Compound, Symmetry, Functional, Shear elastic modulus [GPa], Young's modulus E [GPa]
monoclinic Ag1 In1 Se3 Zn1, "Cm, monoclinic", r2SCAN, 18, 48